Calculated properties

crystal & space group & case & functional & remark & result \\
\hline
Ti2SnPtTe8 & P2/m & - & rev-vdW-DF2 & - & near-Fermi-level density of states (DOS, window half-width ≈ 0.4 eV) 0.612 states/eV per atom \\
CuV3O8 & C2/m & - & GGA-PBEsol & - & near-Fermi-level density of states (DOS, window half-width ≈ 0.4 eV) 0.358 states/eV per atom; maximum spin magnetic moment on a single atom 0.176 Bohr magnetons \\
In4Al2N5Sb & P3m1 & - & HSE12 & - & near-Fermi-level density of states (DOS, window half-width ≈ 0.4 eV) 0.081 states/eV per atom \\
TaCr6Ge6 & P6/mmm & - & r²SCAN & - & near-Fermi-level density of states (DOS, window half-width ≈ 0.4 eV) 0.810 states/eV per atom \\
WRh & Amm2 & constrained to the CrRh lattice & HSE & - & near-Fermi-level density of states (DOS, window half-width ≈ 0.4 eV) 0.574 states/eV per atom \\
Nb11Ta & Cmmm & - & r²SCAN & - & near-Fermi-level density of states (DOS, window half-width ≈ 0.4 eV) 1.377 states/eV per atom \\
Mg4Ti4FeRu3Ni4 & P-43m & - & rev-vdW-DF2 & - & near-Fermi-level density of states (DOS, window half-width ≈ 0.4 eV) 0.502 states/eV per atom \\
Al6W5Ru & Immm & - & r²SCAN & - & near-Fermi-level density of states (DOS, window half-width ≈ 0.4 eV) 0.638 states/eV per atom \\
Fe3Pt12Al & P4/mmm & - & HSE & - & near-Fermi-level density of states (DOS, window half-width ≈ 0.4 eV) 0.419 states/eV per atom; spin polarisation of the electronic states near the Fermi level -4.67 %; maximum spin magnetic moment on a single atom 3.900 Bohr magnetons \\
MgSiB4 & Cmmm & - & WC & - & near-Fermi-level density of states (DOS, window half-width ≈ 0.4 eV) 0.152 states/eV per atom \\
Sn8GePb7 & P-4 & P = 0.5 GPa & r²SCAN & - & near-Fermi-level density of states (DOS, window half-width ≈ 0.4 eV) 0.162 states/eV per atom \\
ScAg2O4 & I41/a & uniaxially strained by +1.5% along [001], zero transverse strain & GGA-PBEsol & doubtful: the average over energy may be far from the value at the Fermi level itself, and can even change the other way & near-Fermi-level density of states (DOS, window half-width ≈ 0.4 eV) 0.510 states/eV per atom \\
Sb3AsS3 & R-3m & +1.5% biaxial strain in the (0001) plane & OFR2 & - & near-Fermi-level density of states (DOS, window half-width ≈ 0.4 eV) 0.097 states/eV per atom \\
BaEu2Cu6Al3 & C2/m & +3.6% (010) biaxial strain, out-of-plane dimension fixed & HSE & - & near-Fermi-level density of states (DOS, window half-width ≈ 0.4 eV) 0.419 states/eV per atom; spin polarisation of the electronic states near the Fermi level -2.17 %; maximum spin magnetic moment on a single atom 6.983 Bohr magnetons \\
BaLuP2O8 & P-3m1 & +2% biaxial strain in the (0001) plane, other dimensions held & r²SCAN+D4 & - & near-Fermi-level density of states (DOS, window half-width ≈ 0.4 eV) 0.809 states/eV per atom; strain energy per atom 7.355 meV atom⁻¹; average in-plane normal stress (+ tensile, − compressive) 3.565 GPa \\
Ge8SiC7 & P3m1 & P = 1.5 GPa & LAK & - & near-Fermi-level density of states (DOS, window half-width ≈ 0.4 eV) 0.221 states/eV per atom \\